Calculated properties

At the MACE-MPA-0 (machine-learned potential) level, BaSrPb2O6 in P4/mmm shows a lowest Γ-point phonon frequency excluding acoustic modes (imaginary reported as negative) of -83.27 cm-1.
At the PBE+D3(BJ) level, TiAsCl in P3m1 shows a lowest Γ-point phonon frequency excluding acoustic modes (imaginary reported as negative) of 141.1 cm-1.
At the GGA-PBEsol level, Cu2S in P43212 (+1% uniaxial strain along [110]) shows a lowest Γ-point phonon frequency excluding acoustic modes (imaginary reported as negative) of 53.67 cm-1.
According to MACE-MPA-0 (machine-learned potential), BaCaHf2O6 in Pm (remark: doubtful) has a lowest Γ-point phonon frequency excluding acoustic modes (imaginary reported as negative) of 67.67 cm-1.
According to GGA-PBEsol, TiGeSi4N8 in Pm, No. 6 has a lowest Γ-point phonon frequency excluding acoustic modes (imaginary reported as negative) of 123.5 cm-1.
At the MACE-MPA-0 (machine-learned potential) level, AlAg2Li in P4/mmm, No. 123 ((001) plane strained biaxially by +1.5%) shows a lowest Γ-point phonon frequency excluding acoustic modes (imaginary reported as negative) of 77.32 cm-1.
At the GGA-PBE level, Na3VO4 in I-42m shows a lowest Γ-point phonon frequency excluding acoustic modes (imaginary reported as negative) of 136.2 cm-1.
At the r²SCAN level, galena (PbS) (-1.2% uniaxial deformation along [001]) shows a lowest Γ-point phonon frequency excluding acoustic modes (imaginary reported as negative) of 62.96 cm-1.
At the PBE+D3(BJ) level, zinc-blende BP in F-43m, No. 216 (-1% uniaxial deformation along [110]) shows a lowest Γ-point phonon frequency excluding acoustic modes (imaginary reported as negative) of 836.1 cm-1.
According to r²SCAN, MoSi2-type AlAu2 (-3% uniaxial deformation along [001]) has a lowest Γ-point phonon frequency excluding acoustic modes (imaginary reported as negative) of 94.68 cm-1.
At the GGA-PBEsol level, ZnMgFeH6 in F-43m (remark: doubtful) shows a lowest Γ-point phonon frequency excluding acoustic modes (imaginary reported as negative) of -67.64 cm-1.
According to GGA-PBE, half-Heusler SnAuSc (+3% uniaxial deformation along [001]) has a lowest Γ-point phonon frequency excluding acoustic modes (imaginary reported as negative) of 139.7 cm-1.
According to GFN1-xTB (tight binding), Ti5HfN6 in P2/m, No. 10 has a lowest Γ-point phonon frequency excluding acoustic modes (imaginary reported as negative) of 109.6 cm-1.
At the PET-OMAD-S (machine-learned potential) level, RbLiH2 in P4/mmm shows a lowest Γ-point phonon frequency excluding acoustic modes (imaginary reported as negative) of -532.8 cm-1.
According to rigid-ion Morse (force field), Ca2ZrTiO6 in I4/m has a lowest Γ-point phonon frequency excluding acoustic modes (imaginary reported as negative) of -138.6 cm-1.
According to WC, rock-salt ZrN ((001) plane strained biaxially by +0.8%) has a lowest Γ-point phonon frequency excluding acoustic modes (imaginary reported as negative) of 480.0 cm-1.
At the PET-MAD-S 1.6+D3(BJ) (machine-learned potential) level, Mg3WO6 in R-3 shows a lowest Γ-point phonon frequency excluding acoustic modes (imaginary reported as negative) of 106.2 cm-1.
According to GGA-PBEsol, ordered Cd0.5Zn0.5O in Pmc2_1, No. 26 ((010) plane strained biaxially by +2.25%) has a lowest Γ-point phonon frequency excluding acoustic modes (imaginary reported as negative) of 60.14 cm-1.
At the PET-OMat-S (machine-learned potential) level, CrMnB8 in C2/m shows a lowest Γ-point phonon frequency excluding acoustic modes (imaginary reported as negative) of 243.8 cm-1.
At the GGA-PBEsol level, ordered SrSe0.25S0.75 in Pm-3m, No. 221 shows a lowest Γ-point phonon frequency excluding acoustic modes (imaginary reported as negative) of 75.09 cm-1, a ⟨ε∞⟩ of 5.004, a long-wavelength index of refraction (isotropic average) of 2.237 and a birefringence (ne − no) of 0.000.
At the SevenNet-0 (machine-learned potential) level, SrPbTi2O6 in Fm-3m shows a lowest Γ-point phonon frequency excluding acoustic modes (imaginary reported as negative) of -154.7 cm-1.
According to PET-OMAD-S (machine-learned potential), Ta2ZrTi2Si5 in R3m, No. 160 has a lowest Γ-point phonon frequency excluding acoustic modes (imaginary reported as negative) of 81.44 cm-1.
According to PET-OMAD-S (machine-learned potential), SnGe3 in P-4m2 (-1% biaxial strain in the (100) plane) has a lowest Γ-point phonon frequency excluding acoustic modes (imaginary reported as negative) of 52.98 cm-1.
According to MACE-MPA-0 (machine-learned potential), ScKO2 in R-3m, No. 166 ((0001) plane strained biaxially by -0.8%) has a lowest Γ-point phonon frequency excluding acoustic modes (imaginary reported as negative) of 115.3 cm-1.
At the PET-OMat-S (machine-learned potential) level, FePd3 in C2/m, No. 12 shows a lowest Γ-point phonon frequency excluding acoustic modes (imaginary reported as negative) of 105.0 cm-1.
According to PET-OMat-S (machine-learned potential), half-Heusler MnCuSb (remark: not the ground state) has a lowest Γ-point phonon frequency excluding acoustic modes (imaginary reported as negative) of 132.7 cm-1.
According to GGA-PBE, ZnCd5S5Se in P3m1, No. 156 (at 0.5 GPa) has a lowest Γ-point phonon frequency excluding acoustic modes (imaginary reported as negative) of 25.36 cm-1.
At the rVV10 level, WMoO6 in Pm shows a lowest Γ-point phonon frequency excluding acoustic modes (imaginary reported as negative) of 81.18 cm-1.
At the GGA-PBE level, ordered Ge0.5Si0.5O2 in Cmmm, No. 65 (-1.2% uniaxial deformation along [100]) shows a lowest Γ-point phonon frequency excluding acoustic modes (imaginary reported as negative) of 181.3 cm-1 and a ⟨ε∞⟩ of 3.930.
According to GGA-PBEsol, rutile TiO2 in P42/mnm (+1% biaxial strain in the (001) plane, other dimensions held) (remark: doubtful) has a lowest Γ-point phonon frequency excluding acoustic modes (imaginary reported as negative) of -73.63 cm-1.
At the PBE+D3(BJ) level, γ-GaSe ((0001) plane strained biaxially by +1%) shows a lowest Γ-point phonon frequency excluding acoustic modes (imaginary reported as negative) of 55.13 cm-1.
At the PET-MAD-S 1.6 (machine-learned potential) level, ordered In0.5Ga0.5As in P3m1, No. 156 (+1.5% (11-20) biaxial strain, out-of-plane dimension fixed) shows a lowest Γ-point phonon frequency excluding acoustic modes (imaginary reported as negative) of 56.45 cm-1.